First-principles data

| formula | space group | system | theory | remark | VBM depth below vacuum [eV] | experiment |
|---|---|---|---|---|---|---|
| 1T-SnSe2 | P-3m1 | sheet, 2 layers | DFT-LDA | - | 6.07 | - |
| rock salt silver chloride | - | (001) face, 16.8 Å slab | HSE06@PBE | - | 6.71 | AgCl (Fm-3m): ionisation energy 6 eV (photoemission threshold) |
| antimony selenide (Sb$_{2}$Se$_{3}$) | - | ultrathin sheet | WC | - | 5.35 | - |
| boron nitride (BN) | Fmm2 | ultrathin sheet, number of layers: 5 | PBE0@PBE | - | 6.87 | - |
| ScLuO$_{2}$Br$_{2}$ | P4mm | ultrathin sheet, number of layers: 2 | PBE+D3(BJ) | doubtful | 7.28 | - |
| alpha-lead fluoride | - | (001) face, 11.5 Å slab | r²SCAN | - | 6.60 | - |
| VTiO$_{4}$ | Cmmm | (010) face, 6.6 Å slab | GGA-PBE | - | 5.28 | - |
| β-silicon nitride | - | (0001) face, 7.3 Å slab | r2SCAN+D3(BJ) | - | 6.00 | - |